Relaxed structures from a DFT study of N on O's site at the threading mixed (a+c) dislocation in ZnO (P63mc)

They can include metastable forms and reference structures, such as a clean host or a free molecule. Learned potentials proposed many of the starting structures, and made any amorphous part.

The defect in the dipole's cell (NO335Zn336, net moment 1 μB), relaxed in r2SCAN:
672
Lattice="19.4025 -19.5811 2.2742 19.1206 19.5811 -3.3933 0 0 10.4225" pbc="T T T"
O 21.897 9.302 -1.958
O 17.095 12.11 -2.023
O 23.55 12.127 -1.987
O 15.586 14.992 -1.978
O 20.338 12.113 -1.932
O 18.873 14.933 -1.834
O 22.123 14.932 -1.822
Zn 28.384 7.464 -1.745
Zn 13.816 10.282 -1.673
Zn 26.739 10.239 -1.602
O 20.859 17.723 -1.614
O 17.634 17.757 -1.615
Zn 15.456 13.074 -1.478
Zn 25.167 7.482 -1.412
Zn 17.022 10.214 -1.434
Zn 23.518 10.26 -1.383
Zn 25.184 13.054 -1.401
Zn 26.907 4.739 -1.343
Zn 18.697 7.419 -1.312
Zn 21.958 7.457 -1.276
Zn 20.279 10.234 -1.331
Zn 18.707 13.03 -1.312
Zn 21.957 13.044 -1.285
Zn 17.231 15.852 -1.203
Zn 20.522 4.665 -1.101
Zn 23.75 4.68 -1.135
Zn 20.504 15.832 -1.136
Zn 35.736 0.904 -0.988
Zn 32.529 1.291 -1.023
Zn 28.891 2.086 -1.018
Zn 25.754 1.915 -0.898
Zn 19.261 18.631 -0.902
Zn 19.358 1.902 -0.821
Zn 22.559 1.9 -0.828
Zn 30.661 -0.533 -0.731
O 32.877 4.727 -0.648
Zn 21.329 -0.891 -0.486
Zn 24.528 -0.888 -0.513
Zn 27.696 -0.834 -0.527
O 8.452 1.94 -0.52
O 11.652 1.885 -0.534
Zn 34.584 3.758 -0.432
O 7.22 4.705 -0.292
O 31.669 -4.437 -0.161
Zn 26.578 -3.669 -0.169
Zn 13.01 0.557 -0.218
O 10.553 4.624 -0.13
O 9.031 7.477 -0.089
Zn 29.858 -3.56 0.018
Zn 3.646 0.915 0.023
Zn 6.846 0.929 0.007
Zn 10.027 0.875 -0.003
O 10.696 10.321 0.048
Zn 28.379 -6.438 0.145
O 30.004 4.668 0.087
Zn 17.029 -3.748 0.154
Zn 5.585 3.732 0.24
O 12.308 7.386 0.162
O 28.306 7.49 0.219
Zn 8.834 3.712 0.302
O 13.958 4.404 0.35
O 13.868 10.308 0.324
Zn 7.364 6.539 0.43
O 26.677 10.277 0.367
Zn 31.61 -6.35 0.453
Zn 12.127 3.57 0.512
Zn 31.666 3.698 0.514
O 15.473 7.363 0.48
O 15.5 13.122 0.512
O 12.337 -4.741 0.643
O 26.889 4.7 0.623
Zn 10.596 6.467 0.598
Zn 29.979 6.546 0.633
O 25.136 7.479 0.557
O 17.055 10.236 0.555
O 20.282 10.246 0.649
O 23.489 10.281 0.59
O 25.127 13.106 0.573
Zn 15.578 -6.587 0.694
N 33.79 -1.71 0.659
O 18.723 7.407 0.674
O 21.957 7.445 0.701
O 18.718 13.06 0.672
O 21.932 13.081 0.692
O 10.739 -7.505 0.811
Zn 33.292 -3.652 0.784
O 17.253 4.55 0.776
O 23.76 4.644 0.84
Zn 12.232 9.279 0.786
Zn 28.347 9.347 0.825
O 17.261 15.893 0.788
O 20.489 15.883 0.848
O 32.414 1.747 0.878
O 20.54 4.622 0.884
Zn 13.827 6.325 0.932
Zn 13.798 12.198 0.947
Zn 14.004 -9.364 0.955
Zn 14.042 -3.948 1.05
O 35.704 1.048 1.005
O 28.949 1.951 0.954
O 25.785 1.852 1.085
Zn 26.795 6.591 1.104
Zn 15.4 9.266 1.064
Zn 25.13 9.348 1.139
O 19.24 18.691 1.077
O 7.589 -7.479 1.195
Zn 12.418 -6.605 1.23
O 9.292 -4.697 1.216
O 30.622 -0.529 1.234
O 16.167 1.718 1.184
O 19.377 1.829 1.166
O 22.584 1.845 1.155
Zn 28.543 3.845 1.18
Zn 18.657 9.3 1.246
Zn 17.064 12.109 1.195
Zn 15.557 14.966 1.212
Zn 17.079 6.472 1.251
Zn 23.591 6.538 1.331
Zn 21.911 9.326 1.275
Zn 20.331 12.107 1.296
Zn 23.564 12.129 1.251
Zn 10.821 -9.357 1.418
O 27.717 -0.921 1.446
Zn 35.439 -0.878 1.364
Zn 15.585 3.624 1.356
Zn 20.352 6.524 1.376
Zn 18.865 14.893 1.387
Zn 22.114 14.908 1.409
O 6.193 -4.641 1.472
O 11.329 -1.956 1.518
O 21.348 -0.963 1.498
O 24.556 -0.956 1.468
Zn 25.392 3.746 1.49
O 34.514 3.918 1.532
O 14.926 -1.374 1.559
O 18.125 -1.023 1.562
Zn 18.905 3.726 1.555
Zn 22.172 3.738 1.584
Zn 17.638 17.675 1.589
Zn 20.846 17.679 1.614
Zn 9.25 -6.583 1.711
O 4.955 -1.835 1.747
O 8.162 -1.828 1.656
Zn 32.419 -0.88 1.669
O 12.966 0.583 1.737
Zn 10.942 -3.845 1.767
O 23.36 -3.751 1.784
O 26.63 -3.744 1.822
Zn 27.437 1.01 1.799
Zn 30.655 1.465 1.825
Zn 34.143 2.001 1.78
O 20.137 -3.761 1.866
Zn 17.824 0.904 1.928
Zn 20.997 0.945 1.9
Zn 24.209 0.954 1.866
O 20.133 -14.892 2.038
O 23.354 -14.883 1.956
O 21.906 -6.546 2.037
O 25.152 -6.534 2.005
O 29.965 -3.629 2.022
O 10.045 0.949 1.969
O 3.662 0.96 2.005
O 6.872 0.98 1.987
O 21.899 -12.115 2.116
O 25.148 -12.095 2.081
O 23.571 -9.324 2.101
O 26.836 -9.297 2.138
O 28.427 -6.469 2.134
O 16.966 -3.884 2.115
Zn 7.818 -3.719 2.09
Zn 14.851 0.631 2.107
O 20.339 -9.343 2.217
O 18.692 -6.594 2.235
Zn 4.621 -3.724 2.227
Zn 22.967 -1.851 2.212
Zn 26.165 -1.84 2.209
Zn 29.372 -1.716 2.181
O 5.608 3.778 2.224
Zn 19.841 -18.694 2.338
O 16.974 -14.835 2.25
O 18.686 -12.097 2.297
Zn 19.77 -1.859 2.276
Zn 13.052 -1.464 2.34
Zn 9.824 -0.978 2.344
O 8.876 3.778 2.292
Zn 16.587 -1.974 2.376
Zn 6.58 -0.924 2.425
O 31.383 3.73 2.432
O 7.387 6.578 2.413
Zn 21.764 -15.879 2.543
O 17.108 -9.338 2.498
O 31.679 -6.322 2.457
Zn 21.772 -4.645 2.529
Zn 24.993 -4.627 2.496
Zn 3.354 -0.938 2.471
O 12.209 3.672 2.516
Zn 28.289 -4.543 2.611
Zn 33.036 4.703 2.611
O 10.638 6.503 2.586
O 29.847 6.554 2.605
Zn 18.576 -15.903 2.667
Zn 23.535 -13.057 2.677
O 15.469 -12.095 2.65
Zn 25.203 -10.233 2.731
Zn 23.541 -7.441 2.677
Zn 26.783 -7.402 2.71
O 15.486 -6.55 2.658
Zn 18.632 -4.695 2.712
Zn 11.729 1.737 2.684
Zn 2.06 1.855 2.727
Zn 5.273 1.881 2.699
Zn 8.486 1.871 2.711
Zn 20.32 -13.078 2.78
Zn 21.982 -10.266 2.776
Zn 28.44 -10.227 2.83
Zn 20.351 -7.472 2.8
O 33.405 -3.538 2.821
O 12.275 9.282 2.782
O 28.257 9.321 2.794
O 13.912 -9.314 2.919
Zn 30.031 -7.355 2.906
O 13.843 -3.671 2.9
Zn 7.235 4.674 2.932
O 13.881 6.323 2.936
O 13.854 12.193 2.948
Zn 17.145 -13.046 3.04
Zn 18.778 -10.259 2.973
Zn 31.596 -4.398 3.026
O 12.31 -12.062 3.129
Zn 17.162 -7.475 3.098
O 28.353 3.702 3.149
Zn 10.533 4.579 3.08
O 26.7 6.518 3.074
Zn 9.006 7.47 3.129
O 15.441 9.247 3.06
O 25.079 9.314 3.109
O 12.328 -6.513 3.197
Zn 15.503 -4.662 3.203
O 17.112 6.432 3.241
O 18.674 9.279 3.231
O 17.097 12.109 3.187
O 23.55 12.126 3.223
O 15.593 14.998 3.219
Zn 15.584 -10.262 3.326
Zn 30.024 4.74 3.316
O 23.54 6.481 3.306
O 21.896 9.3 3.252
Zn 10.653 10.324 3.262
O 20.342 12.107 3.278
O 10.733 -9.292 3.383
O 35.465 -0.847 3.359
O 15.648 3.546 3.363
O 20.343 6.479 3.357
Zn 12.242 7.373 3.37
O 18.884 14.919 3.376
O 22.127 14.928 3.389
Zn 13.97 -13.05 3.484
O 18.91 3.658 3.546
O 25.294 3.651 3.464
Zn 13.843 4.4 3.529
Zn 28.36 7.491 3.468
Zn 13.816 10.286 3.539
Zn 14.001 -7.475 3.564
O 32.407 -0.61 3.573
O 22.129 3.663 3.566
Zn 26.731 10.249 3.609
O 17.654 17.723 3.578
O 20.867 17.715 3.597
O 9.162 -6.508 3.678
O 10.802 -3.707 3.732
Zn 15.413 7.353 3.692
Zn 15.459 13.078 3.724
Zn 12.408 -10.234 3.788
O 24.144 0.865 3.848
O 27.359 0.902 3.786
O 30.587 1.313 3.785
O 34.193 2.083 3.762
Zn 25.159 7.484 3.799
Zn 17.021 10.213 3.776
Zn 23.516 10.26 3.828
Zn 25.181 13.057 3.81
Zn 12.508 -4.68 3.892
Zn 33.847 -1.838 3.905
O 17.784 0.832 3.905
O 20.953 0.867 3.88
Zn 26.889 4.741 3.874
Zn 18.696 7.419 3.898
Zn 21.955 7.456 3.935
Zn 20.279 10.23 3.88
Zn 18.71 13.021 3.901
Zn 21.957 13.041 3.926
Zn 17.213 4.603 3.984
Zn 17.242 15.829 4.008
Zn 10.837 -7.461 4.057
O 7.731 -3.639 4.062
O 14.772 0.578 4.067
Zn 20.52 4.665 4.109
Zn 23.743 4.68 4.076
Zn 20.509 15.826 4.075
O 4.571 -3.663 4.205
O 22.922 -1.922 4.191
O 26.128 -1.918 4.188
O 29.306 -1.878 4.168
Zn 35.732 0.919 4.204
Zn 28.873 2.113 4.199
O 19.836 -18.627 4.321
O 19.72 -1.932 4.254
O 12.964 -1.325 4.303
O 9.734 -0.885 4.331
Zn 32.513 1.305 4.264
Zn 25.751 1.916 4.316
Zn 19.268 18.621 4.305
Zn 7.636 -7.471 4.437
O 16.59 -2.099 4.353
O 6.512 -0.85 4.406
Zn 16.152 1.852 4.394
Zn 19.358 1.903 4.391
Zn 22.559 1.902 4.384
O 21.772 -15.831 4.523
Zn 9.327 -4.725 4.462
O 21.715 -4.688 4.504
O 24.965 -4.667 4.479
O 3.309 -0.876 4.451
Zn 30.642 -0.542 4.515
O 18.564 -15.824 4.643
O 28.295 -4.597 4.609
O 32.946 4.817 4.577
O 23.539 -13.021 4.655
O 25.208 -10.216 4.712
O 23.519 -7.45 4.654
O 26.795 -7.412 4.697
O 18.54 -4.751 4.679
Zn 6.193 -4.663 4.711
Zn 21.33 -0.89 4.725
Zn 24.527 -0.888 4.699
Zn 27.692 -0.834 4.693
O 2.023 1.91 4.706
O 5.236 1.936 4.679
O 8.452 1.938 4.691
O 11.652 1.884 4.676
O 20.306 -13.035 4.754
O 21.961 -10.247 4.75
O 28.471 -10.212 4.819
O 20.295 -7.482 4.769
Zn 11.25 -2.078 4.758
Zn 14.894 -1.299 4.79
Zn 18.11 -0.912 4.784
Zn 34.592 3.755 4.762
O 18.734 -10.242 4.942
O 30.085 -7.359 4.906
Zn 8.127 -1.881 4.886
O 7.221 4.704 4.919
O 17.107 -12.989 5.005
Zn 23.339 -3.685 5.011
Zn 26.583 -3.669 5.04
Zn 4.932 -1.874 4.976
Zn 13.009 0.555 4.993
Zn 18.253 -17.721 5.082
O 17.078 -7.5 5.064
O 31.699 -4.4 5.053
Zn 20.142 -3.678 5.098
O 10.553 4.622 5.081
O 9.031 7.475 5.121
Zn 23.392 -14.915 5.188
Zn 25.136 -6.484 5.235
O 15.349 -4.769 5.158
Zn 29.869 -3.547 5.235
Zn 3.646 0.914 5.233
Zn 6.846 0.928 5.218
Zn 10.027 0.873 5.208
Zn 20.197 -14.927 5.275
Zn 25.156 -12.098 5.31
O 15.516 -10.251 5.291
Zn 23.583 -9.297 5.335
Zn 21.918 -6.491 5.272
O 29.854 4.796 5.278
O 10.695 10.314 5.258
Zn 21.94 -12.118 5.353
Zn 26.818 -9.278 5.363
Zn 28.383 -6.433 5.357
Zn 17.032 -3.745 5.364
O 12.307 7.384 5.373
O 28.268 7.537 5.434
Zn 17.071 -14.881 5.5
O 13.895 -13.002 5.452
Zn 18.767 -12.106 5.542
Zn 20.385 -9.316 5.458
O 13.897 -7.513 5.529
Zn 18.738 -6.534 5.478
Zn 5.586 3.73 5.451
Zn 8.834 3.71 5.513
O 13.868 10.304 5.535
Zn 31.582 4.064 5.634
O 13.957 4.403 5.561
Zn 7.364 6.538 5.641
O 26.662 10.296 5.578
Zn 17.19 -9.337 5.739
Zn 31.618 -6.329 5.657
Zn 12.127 3.568 5.723
O 15.473 7.361 5.691
O 15.504 13.107 5.715
O 12.318 -10.255 5.754
O 26.858 4.707 5.839
Zn 10.596 6.465 5.809
O 25.121 7.486 5.767
O 17.055 10.231 5.765
O 23.483 10.285 5.802
O 25.12 13.114 5.784
Zn 15.583 -12.114 5.88
Zn 15.581 -6.581 5.903
O 12.341 -4.734 5.854
O 33.84 -1.741 5.891
Zn 29.944 6.651 5.876
O 18.721 7.406 5.885
O 21.952 7.447 5.913
O 20.28 10.246 5.86
O 18.717 13.06 5.886
O 21.929 13.083 5.903
O 10.738 -7.493 6.022
O 17.251 4.549 5.987
Zn 12.232 9.276 5.997
Zn 28.334 9.387 6.047
O 17.258 15.891 6.001
Zn 33.328 -3.658 6.065
O 20.536 4.622 6.095
O 23.748 4.645 6.051
Zn 13.827 6.323 6.143
O 20.487 15.883 6.059
Zn 14.008 -9.354 6.165
O 35.765 0.997 6.191
O 32.589 1.296 6.238
O 28.956 1.979 6.166
Zn 13.797 12.195 6.156
Zn 14.044 -3.939 6.261
O 25.792 1.851 6.299
Zn 26.778 6.599 6.316
Zn 15.4 9.263 6.275
O 19.232 18.686 6.285
Zn 12.412 -12.101 6.376
O 7.587 -7.472 6.404
Zn 12.419 -6.598 6.439
O 9.292 -4.692 6.426
O 16.168 1.718 6.396
O 19.378 1.829 6.377
O 22.587 1.845 6.367
Zn 28.508 3.863 6.423
Zn 25.123 9.353 6.351
Zn 17.067 12.101 6.408
Zn 15.57 14.936 6.44
O 30.63 -0.595 6.455
Zn 17.078 6.471 6.463
Zn 23.583 6.539 6.544
Zn 18.657 9.297 6.458
Zn 21.908 9.327 6.488
Zn 20.331 12.107 6.509
Zn 23.561 12.132 6.462
Zn 10.813 -9.346 6.625
Zn 35.507 -0.919 6.6
Zn 15.584 3.623 6.567
Zn 20.348 6.523 6.588
Zn 18.866 14.893 6.6
Zn 22.113 14.909 6.622
O 6.194 -4.639 6.682
O 11.33 -1.953 6.729
O 21.349 -0.962 6.709
O 24.555 -0.957 6.679
O 27.721 -0.926 6.664
Zn 25.373 3.741 6.702
O 34.531 3.87 6.725
O 14.926 -1.375 6.769
O 18.126 -1.022 6.773
Zn 32.511 -0.658 6.814
Zn 18.902 3.725 6.767
Zn 22.165 3.736 6.797
Zn 17.635 17.67 6.822
Zn 20.843 17.68 6.825
Zn 9.247 -6.578 6.922
O 8.163 -1.827 6.867
O 12.967 0.584 6.948
Zn 10.942 -3.842 6.978
O 23.359 -3.751 6.995
O 26.625 -3.747 7.031
O 4.958 -1.836 6.958
Zn 27.457 1.008 7.006
Zn 30.703 1.523 6.971
Zn 34.24 1.959 7.003
O 18.224 -17.663 7.059
O 20.139 -3.758 7.077
Zn 17.825 0.904 7.139
Zn 20.999 0.945 7.111
Zn 24.214 0.952 7.077
O 20.139 -14.889 7.248
O 23.357 -14.884 7.166
O 21.908 -6.545 7.248
O 25.151 -6.535 7.216
O 29.954 -3.657 7.238
O 10.046 0.95 7.18
O 3.669 0.958 7.215
O 6.874 0.98 7.198
O 21.903 -12.114 7.327
O 25.149 -12.097 7.291
O 23.572 -9.324 7.312
O 26.835 -9.301 7.348
O 28.422 -6.479 7.344
O 16.969 -3.881 7.325
Zn 7.817 -3.717 7.301
Zn 14.852 0.631 7.318
O 20.345 -9.34 7.428
O 18.698 -6.588 7.445
Zn 4.622 -3.724 7.438
Zn 22.967 -1.851 7.423
Zn 26.167 -1.841 7.419
Zn 29.389 -1.731 7.402
O 5.609 3.778 7.436
Zn 19.838 -18.688 7.546
O 16.983 -14.831 7.466
O 18.696 -12.092 7.509
Zn 19.77 -1.857 7.487
O 31.397 3.64 7.461
O 8.877 3.778 7.504
Zn 16.587 -1.972 7.588
Zn 13.051 -1.462 7.552
Zn 9.824 -0.977 7.555
Zn 6.582 -0.923 7.637
O 7.386 6.577 7.624
O 17.122 -9.323 7.707
O 31.676 -6.337 7.66
Zn 21.771 -4.644 7.74
Zn 24.989 -4.628 7.707
Zn 3.357 -0.938 7.682
O 12.21 3.672 7.727
Zn 21.767 -15.88 7.754
O 15.5 -12.059 7.849
Zn 28.276 -4.555 7.82
Zn 33.066 4.623 7.826
O 10.638 6.502 7.797
O 29.874 6.495 7.839
Zn 18.584 -15.899 7.881
Zn 23.537 -13.058 7.889
Zn 25.203 -10.235 7.943
Zn 23.54 -7.442 7.888
Zn 26.779 -7.407 7.922
O 15.491 -6.544 7.868
Zn 18.635 -4.691 7.925
Zn 11.73 1.738 7.896
Zn 2.07 1.853 7.94
Zn 5.277 1.881 7.911
Zn 8.488 1.871 7.923
Zn 20.326 -13.077 7.992
Zn 21.984 -10.266 7.988
Zn 28.439 -10.231 8.041
Zn 20.354 -7.47 8.012
O 12.275 9.279 7.994
O 28.266 9.302 8.013
O 13.922 -9.304 8.132
Zn 30.028 -7.363 8.114
O 13.846 -3.667 8.113
O 33.4 -3.596 8.067
Zn 7.236 4.673 8.144
O 13.882 6.322 8.147
Zn 17.153 -13.041 8.248
Zn 18.784 -10.256 8.185
Zn 31.576 -4.419 8.236
O 13.853 12.189 8.159
O 12.313 -12.044 8.345
Zn 17.169 -7.463 8.31
Zn 10.534 4.578 8.292
O 26.708 6.517 8.284
Zn 9.005 7.468 8.341
O 15.443 9.246 8.272
O 25.082 9.312 8.321
O 12.331 -6.507 8.408
Zn 15.505 -4.657 8.414
O 28.396 3.712 8.385
O 18.675 9.28 8.443
Zn 15.602 -10.233 8.542
O 17.114 6.431 8.453
O 23.545 6.482 8.52
Zn 10.65 10.317 8.474
O 10.73 -9.279 8.593
O 35.456 -0.862 8.575
O 15.649 3.546 8.574
Zn 30.124 4.667 8.551
O 20.345 6.479 8.569
Zn 12.242 7.371 8.582
Zn 14.012 -12.954 8.717
O 25.306 3.655 8.677
Zn 13.843 4.4 8.741
Zn 14.006 -7.463 8.776
O 32.452 -0.632 8.799
O 18.912 3.658 8.758
O 22.133 3.664 8.779
O 9.161 -6.502 8.89
O 10.803 -3.704 8.943
O 30.588 1.293 8.927
Zn 15.414 7.352 8.903
Zn 12.41 -10.206 8.994
O 27.36 0.902 8.992
O 34.23 2.082 8.976
Zn 12.509 -4.675 9.103
Zn 33.846 -1.913 9.082
O 17.784 0.831 9.117
O 20.953 0.867 9.091
O 24.145 0.865 9.058
Zn 17.215 4.603 9.196
Zn 10.838 -7.448 9.269
O 7.729 -3.635 9.274
O 14.773 0.577 9.278
O 4.568 -3.659 9.416
O 22.922 -1.921 9.403
O 26.13 -1.918 9.399
O 29.322 -1.878 9.397
O 19.857 -18.639 9.529
O 19.719 -1.933 9.466
O 12.963 -1.323 9.515
O 9.733 -0.883 9.543
O 16.588 -2.101 9.565
O 6.51 -0.848 9.618
Zn 16.152 1.852 9.605
O 21.775 -15.833 9.734
Zn 7.63 -7.456 9.652
Zn 9.326 -4.719 9.675
O 21.712 -4.689 9.716
O 24.961 -4.668 9.691
O 3.306 -0.874 9.662
O 28.284 -4.603 9.819
O 18.571 -15.836 9.857
O 23.537 -13.021 9.867
O 25.205 -10.217 9.924
O 23.516 -7.451 9.866
O 26.791 -7.415 9.909
O 18.537 -4.755 9.892
Zn 6.191 -4.657 9.923
O 2.022 1.909 9.918
O 5.234 1.937 9.891
O 20.303 -13.038 9.967
O 21.957 -10.248 9.962
O 28.468 -10.216 10.03
O 20.291 -7.485 9.981
Zn 11.249 -2.075 9.971
Zn 14.893 -1.301 10.002
Zn 18.109 -0.914 9.996
O 30.077 -7.369 10.116
Zn 8.126 -1.878 10.098
O 17.098 -13.002 10.215
O 18.728 -10.248 10.154
Zn 23.336 -3.685 10.223
Zn 4.93 -1.871 10.188
Zn 18.28 -17.736 10.297
O 17.073 -7.511 10.278
Zn 20.139 -3.68 10.31
Zn 23.394 -14.915 10.4
Zn 25.133 -6.485 10.447
O 15.347 -4.775 10.368
Zn 20.2 -14.93 10.488
Zn 25.155 -12.099 10.522
O 15.509 -10.276 10.508
Zn 23.58 -9.299 10.547
Zn 21.914 -6.493 10.483
Zn 21.937 -12.119 10.565
Zn 26.816 -9.28 10.575
Zn 17.073 -14.895 10.707
O 13.895 -13.06 10.676
Zn 20.38 -9.319 10.669
O 13.895 -7.523 10.741
Zn 18.733 -6.539 10.69
Zn 18.759 -12.113 10.752
O 12.318 -10.277 10.96
Zn 17.182 -9.348 10.954
Zn 15.577 -12.138 11.109
Zn 12.427 -12.121 11.592
O 18.224 -17.674 12.275
